Q: What does r²SCAN give for NaTiO(PO4) in P21/c?
A: The Na root mean square displacement (1D RMSD) at 298 K is 0.144 angstrom, the Ti root mean square displacement (1D RMSD) at 298 K is 0.068 angstrom, the P root mean square displacement (1D RMSD) at 298 K is 0.063 angstrom and the O root mean square displacement (1D RMSD) at 298 K is 0.085 angstrom.

Q: What does r²SCAN give for cubic Zr3V3C (zirconium vanadium carbide) in Fd-3m, #227?
A: The Zr root mean square displacement (1D RMSD) at 298 K is 0.072 angstrom, the V root mean square displacement (1D RMSD) at 298 K is 0.092 angstrom and the C root mean square displacement (1D RMSD) at 298 K is 0.075 angstrom.

Task: estimate the r2SCAN+rVV10 result for rhombohedral AlZnSbTe in R3m, #160.
Answer: Zn root mean square displacement (1D RMSD) at 298 K 0.123 angstrom, Al root mean square displacement (1D RMSD) at 298 K 0.107 angstrom, Sb root mean square displacement (1D RMSD) at 298 K 0.101 angstrom and Te root mean square displacement (1D RMSD) at 298 K 0.103 angstrom

Task: estimate the r²SCAN result for Na in Im-3m.
Answer: Na root mean square displacement (1D RMSD) at 298 K 0.280 angstrom

Q: What does r²SCAN give for tetragonal GaBa3O4F in I4/mcm, #140?
A: The Ba root mean square displacement (1D RMSD) at 298 K is 0.100 angstrom, the Ga root mean square displacement (1D RMSD) at 298 K is 0.077 angstrom, the O root mean square displacement (1D RMSD) at 298 K is 0.120 angstrom and the F root mean square displacement (1D RMSD) at 298 K is 0.125 angstrom.

Q: What does r²SCAN give for rhombohedral sodium metaborate in R-3c, #167?
A: The Na root mean square displacement (1D RMSD) at 298 K is 0.124 angstrom, the B root mean square displacement (1D RMSD) at 298 K is 0.099 angstrom and the O root mean square displacement (1D RMSD) at 298 K is 0.116 angstrom.

Q: What does r²SCAN give for hexagonal Ni-Ir compound Ni5Ir in P-62m, #189?
A: The Ni root mean square displacement (1D RMSD) at 298 K is 0.069 angstrom and the Ir root mean square displacement (1D RMSD) at 298 K is 0.058 angstrom.

Task: estimate the r²SCAN result for tetragonal Ti2Ni2SnSb (titanium nickel tin antimonide) in I-42d, #122.
Answer: Ti root mean square displacement (1D RMSD) at 298 K 0.072 angstrom, Ni root mean square displacement (1D RMSD) at 298 K 0.072 angstrom, Sn root mean square displacement (1D RMSD) at 298 K 0.068 angstrom and Sb root mean square displacement (1D RMSD) at 298 K 0.067 angstrom

Q: What does r2SCAN+U give for ZnNiAlO4 in C2/c?
A: The Zn root mean square displacement (1D RMSD) at 298 K is 0.067 angstrom, the Ni root mean square displacement (1D RMSD) at 298 K is 0.054 angstrom, the Al root mean square displacement (1D RMSD) at 298 K is 0.061 angstrom and the O root mean square displacement (1D RMSD) at 298 K is 0.066 angstrom.

Q: What does r²SCAN give for orthorhombic La2SiO4Se in Pbcm, #57?
A: The La root mean square displacement (1D RMSD) at 298 K is 0.084 angstrom, the Si root mean square displacement (1D RMSD) at 298 K is 0.066 angstrom, the O root mean square displacement (1D RMSD) at 298 K is 0.083 angstrom and the Se root mean square displacement (1D RMSD) at 298 K is 0.103 angstrom.

Task: estimate the r2SCAN+U result for ZnNi2IrO6 in R3.
Answer: Zn root mean square displacement (1D RMSD) at 298 K 0.082 angstrom, Ni root mean square displacement (1D RMSD) at 298 K 0.066 angstrom, Ir root mean square displacement (1D RMSD) at 298 K 0.055 angstrom and O root mean square displacement (1D RMSD) at 298 K 0.075 angstrom

Task: estimate the r²SCAN result for tetragonal Be2TeS in I-42d, #122.
Answer: Be root mean square displacement (1D RMSD) at 298 K 0.092 angstrom, Te root mean square displacement (1D RMSD) at 298 K 0.075 angstrom and S root mean square displacement (1D RMSD) at 298 K 0.076 angstrom

Task: estimate the r²SCAN result for U4CoGa12 in Im-3m.
Answer: U root mean square displacement (1D RMSD) at 298 K 0.064 angstrom, Co root mean square displacement (1D RMSD) at 298 K 0.082 angstrom and Ga root mean square displacement (1D RMSD) at 298 K 0.084 angstrom

Task: estimate the r²SCAN result for orthorhombic strontium bismuth tantalate in Cmc21, #36.
Answer: Sr root mean square displacement (1D RMSD) at 298 K 0.079 angstrom, Bi root mean square displacement (1D RMSD) at 298 K 0.091 angstrom, Ta root mean square displacement (1D RMSD) at 298 K 0.058 angstrom and O root mean square displacement (1D RMSD) at 298 K 0.092 angstrom

Task: estimate the r2SCAN+rVV10 result for tetragonal CuZn2GaTe4 (copper zinc gallium telluride) in I-42m, #121.
Answer: Cu root mean square displacement (1D RMSD) at 298 K 0.126 angstrom, Zn root mean square displacement (1D RMSD) at 298 K 0.120 angstrom, Ga root mean square displacement (1D RMSD) at 298 K 0.107 angstrom and Te root mean square displacement (1D RMSD) at 298 K 0.102 angstrom

Task: estimate the r²SCAN result for hexagonal AuTaS2 (gold tantalum sulfide) in P-6m2, #187.
Answer: Au root mean square displacement (1D RMSD) at 298 K 0.117 angstrom, Ta root mean square displacement (1D RMSD) at 298 K 0.058 angstrom and S root mean square displacement (1D RMSD) at 298 K 0.068 angstrom

Q: What does r2SCAN+rVV10 give for SrCa5Te6 in C2/m?
A: The Sr root mean square displacement (1D RMSD) at 298 K is 0.105 angstrom, the Ca root mean square displacement (1D RMSD) at 298 K is 0.111 angstrom and the Te root mean square displacement (1D RMSD) at 298 K is 0.102 angstrom.

Q: What does r2SCAN+U give for monoclinic GaMnCaSrO5 in C2, #5?
A: The Sr root mean square displacement (1D RMSD) at 298 K is 0.079 angstrom, the Ca root mean square displacement (1D RMSD) at 298 K is 0.082 angstrom, the Mn root mean square displacement (1D RMSD) at 298 K is 0.069 angstrom, the Ga root mean square displacement (1D RMSD) at 298 K is 0.070 angstrom and the O root mean square displacement (1D RMSD) at 298 K is 0.087 angstrom.

Task: estimate the r2SCAN+U result for tetragonal MgFeCrO4 (magnesium iron chromium oxide) in P4122, #91.
Answer: Mg root mean square displacement (1D RMSD) at 298 K 0.068 angstrom, Fe root mean square displacement (1D RMSD) at 298 K 0.060 angstrom, Cr root mean square displacement (1D RMSD) at 298 K 0.055 angstrom and O root mean square displacement (1D RMSD) at 298 K 0.067 angstrom

Q: What does r²SCAN give for trigonal Pd-Ga-Al compound Pd2Ga2Al in P-3m1, #164?
A: The Pd root mean square displacement (1D RMSD) at 298 K is 0.078 angstrom, the Ga root mean square displacement (1D RMSD) at 298 K is 0.089 angstrom and the Al root mean square displacement (1D RMSD) at 298 K is 0.094 angstrom.

Q: What does r²SCAN give for monoclinic lithium tetrachlorogallate in P21/c, #14?
A: The Li root mean square displacement (1D RMSD) at 298 K is 0.222 angstrom, the Ga root mean square displacement (1D RMSD) at 298 K is 0.161 angstrom and the Cl root mean square displacement (1D RMSD) at 298 K is 0.187 angstrom.

Q: What does r²SCAN give for L12 CuNi3?
A: The Ni root mean square displacement (1D RMSD) at 298 K is 0.067 angstrom and the Cu root mean square displacement (1D RMSD) at 298 K is 0.066 angstrom.

Task: estimate the r2SCAN+U result for CaMn3O(PO4)3 in P21/m.
Answer: Ca root mean square displacement (1D RMSD) at 298 K 0.105 angstrom, Mn root mean square displacement (1D RMSD) at 298 K 0.089 angstrom, P root mean square displacement (1D RMSD) at 298 K 0.080 angstrom and O root mean square displacement (1D RMSD) at 298 K 0.105 angstrom

Task: estimate the r²SCAN result for cubic VIrGe (vanadium iridium germanide) in F-43m, #216.
Answer: V root mean square displacement (1D RMSD) at 298 K 0.060 angstrom, Ir root mean square displacement (1D RMSD) at 298 K 0.058 angstrom and Ge root mean square displacement (1D RMSD) at 298 K 0.066 angstrom

Task: estimate the r2SCAN+rVV10 result for RbEu2Br5 in I4/mcm.
Answer: Rb root mean square displacement (1D RMSD) at 298 K 0.159 angstrom, Eu root mean square displacement (1D RMSD) at 298 K 0.124 angstrom and Br root mean square displacement (1D RMSD) at 298 K 0.134 angstrom

Task: estimate the r2SCAN+U result for monoclinic BaV3O8 (barium vanadium oxide) in P21/m, #11.
Answer: Ba root mean square displacement (1D RMSD) at 298 K 0.116 angstrom, V root mean square displacement (1D RMSD) at 298 K 0.078 angstrom and O root mean square displacement (1D RMSD) at 298 K 0.123 angstrom

Q: What does r2SCAN+U give for Rb2Ni(SO4)2·6H2O in P21/c?
A: The Rb root mean square displacement (1D RMSD) at 298 K is 0.164 angstrom, the Ni root mean square displacement (1D RMSD) at 298 K is 0.120 angstrom, the H root mean square displacement (1D RMSD) at 298 K is 0.184 angstrom, the S root mean square displacement (1D RMSD) at 298 K is 0.127 angstrom and the O root mean square displacement (1D RMSD) at 298 K is 0.155 angstrom.

Q: What does r²SCAN give for monoclinic ZnBe2Te3 (zinc beryllium telluride) in Cc, #9?
A: The Zn root mean square displacement (1D RMSD) at 298 K is 0.108 angstrom, the Be root mean square displacement (1D RMSD) at 298 K is 0.105 angstrom and the Te root mean square displacement (1D RMSD) at 298 K is 0.088 angstrom.

Task: estimate the r2SCAN+rVV10 result for triclinic Cs2LiNbS4 (cesium lithium niobium sulfide) in P-1, #2.
Answer: Cs root mean square displacement (1D RMSD) at 298 K 0.168 angstrom, Li root mean square displacement (1D RMSD) at 298 K 0.167 angstrom, Nb root mean square displacement (1D RMSD) at 298 K 0.121 angstrom and S root mean square displacement (1D RMSD) at 298 K 0.158 angstrom

Q: What does r²SCAN give for two-layer pseudowollastonite (calcium metasilicate)?
A: The Ca root mean square displacement (1D RMSD) at 298 K is 0.092 angstrom, the Si root mean square displacement (1D RMSD) at 298 K is 0.072 angstrom and the O root mean square displacement (1D RMSD) at 298 K is 0.100 angstrom.

Q: What does r²SCAN give for rhombohedral Ba3YRhO6 (barium yttrium rhodium oxide) in R-3c, #167?
A: The Ba root mean square displacement (1D RMSD) at 298 K is 0.079 angstrom, the Y root mean square displacement (1D RMSD) at 298 K is 0.065 angstrom, the Rh root mean square displacement (1D RMSD) at 298 K is 0.060 angstrom and the O root mean square displacement (1D RMSD) at 298 K is 0.085 angstrom.

Task: estimate the r²SCAN result for CaRh2 in Fd-3m.
Answer: Ca root mean square displacement (1D RMSD) at 298 K 0.088 angstrom and Rh root mean square displacement (1D RMSD) at 298 K 0.080 angstrom